Calculated properties

r²SCAN run on BaCa2Au4 [Immm, #71] finished: states at the Fermi level = 0.38 per eV per atom
r²SCAN run on BaAuSi [P-6m2, #187] finished: states at the Fermi level = 0.64 per eV per atom
r²SCAN run on Ti2Si [Pnma, #62] finished: states at the Fermi level = 0.79 per eV per atom
r²SCAN run on CeFe3B2 [Cmmm, #65] finished: states at the Fermi level = 0.60 per eV per atom
r²SCAN run on TiVW2 [Immm, #71] finished: states at the Fermi level = 0.97 per eV per atom
r²SCAN run on anilite (Cu7S4) finished: states at the Fermi level = 0.39 per eV per atom
r²SCAN run on NiIr3Si2 [P-4m2, #115] finished: states at the Fermi level = 0.54 per eV per atom
r²SCAN run on Nb6VGa [Pm-3, #200] finished: states at the Fermi level = 0.83 per eV per atom
r²SCAN run on Ta4CoRh [P4/mcc, #124] finished: states at the Fermi level = 0.67 per eV per atom
r²SCAN run on La2Ag6In [P-3m1, #164] finished: states at the Fermi level = 0.50 per eV per atom
r2SCAN+rVV10 run on La6PtBi2 [P-62m] finished: states at the Fermi level = 0.69 per eV per atom
r²SCAN run on Ti8CuAg3 [P4/mmm, #123] finished: states at the Fermi level = 0.55 per eV per atom
r²SCAN run on SrIn4Sn4 [P4_2/nmc, #137] finished: states at the Fermi level = 0.18 per eV per atom
r²SCAN run on terbium trialuminide (TbAl3) [R-3m, #166] finished: states at the Fermi level = 0.27 per eV per atom
r²SCAN run on copper gallium diselenide (CuGaSe2) [P3m1, #156] finished: states at the Fermi level = 0.14 per eV per atom
r²SCAN run on Mn2Ni5Zn2 [C2/m] finished: states at the Fermi level = 0.40 per eV per atom